Calculated properties

Within r2SCAN, Zr2W2Mn3 in No. 191 is found to have a volume of 16.2 Å³/atom.
Within r2SCAN, MoCuSi2 in No. 15 is found to have a density of 6.89 g/cm³, an energy above competing phases of 53 meV/atom, a cohesive energy of 5.02 eV/atom and a states at Fermi level of 0.18 per eV per atom.
Within r2SCAN, SrMo2O7 in P21/c is found to have a formation energy of -2.46 eV/atom.
AlVO4 in No. 63 (no spin) was studied in r2SCAN, where its density equals 3.65 g/cm³ and its cohesive energy equals 6.11 eV/atom.
Within r2SCAN, Cu2WO6 in No. 7 is found to have a formation energy of -1.28 eV/atom.
LiRh2Al in No. 225 was studied in r2SCAN, where its volume equals 12.7 Å³/atom.
PdCrSe3 in No. 10 was studied in HSE06+D3 (remark: the magnetic order is undecided), where its net magnetic moment equals 0.60 μB/atom.
Within r2SCAN+rVV10, a (0001)-oriented surface of Li3SrCuTe3 in No. 160 is found to have a surface energy of 0.32 J/m2.
Within r2SCAN+rVV10, ordered Ta0.5Nb0.5Sb in No. 12 is found to have a volume of 21.4 Å³/atom.
Within r2SCAN, LaFeGe in P-6m2 is found to have a net magnetic moment of 0.00 μB/atom.
Within r2SCAN, Sr2AlS3 in Pmc21 is found to have a formation energy of -1.82 eV/atom.
Within HSE06+D3, NH4CrCl3 in Cc is found to have a volume of 14.0 Å³/atom.
NaGaAl2As2Se2 in No. 115 was studied in HSE06, where its calculated band gap equals 2.14 eV.
CaPbO3 in No. 62 was studied in an optimally tuned hybrid with spin-orbit coupling, where its calculated band gap equals 2.07 eV.
GeSbAsSe5 in P21/c was studied in r2SCAN+rVV10, where its density equals 5.21 g/cm³, its energy above competing phases equals 9 meV/atom and its cohesive energy equals 3.16 eV/atom.
Within r2SCAN, K3MoCr2H12 in No. 12 is found to have a shear modulus of 11 GPa and a Young's modulus of 29 GPa.